## (2×1)-reconstructed Si(100) carrying one H on every dimer atom, etch step (*Si)Si(OH)3 + H2O(g) → *SiH + Si(OH)4(g) (H2O breaking the last Si-Si back bond; once the site has reacted with 2 H2O), 1.18 nm² cell
r²SCAN+rVV10 results
silicon-oxygen distance in the transition-state geometry, for the bond that forms: 1.86 Å
silicon-hydrogen distance in the transition-state geometry, for the bond that forms: 2.86 Å
O-H separation at the saddle point (bond broken in the reaction): 0.98 Å
Si-Si distance at the transition state, a bond that the reaction breaks: 2.85 Å
lower bound on the magnitude of the transition-state imaginary frequency: 65 1/cm

## dehydrated amorphous SiO2 with 1.4 free OH groups per nm² and strained, exposed Si atoms, reaction Si3H8 → SiH(SiH3)2* + H* (opening one of the surface's Si-O bonds), 1.45 nm² cell
r²SCAN+rVV10 results
remark: one patch of a glass that a learned potential made; the slab has a lower form
Si–O separation at the saddle point for the bond that forms: 2.10 Å
H–Si separation at the saddle point for the bond that forms: 1.60 Å
d_TS(Si–H) of the bond cleaved in the reaction: 1.66 Å
d_TS(O–Si) of the bond cleaved in the reaction: 1.87 Å
lower limit of the transition-state imaginary frequency: 165 1/cm
ZPE contribution to the energy of the transition state measured from the separated reactants: 0.07 eV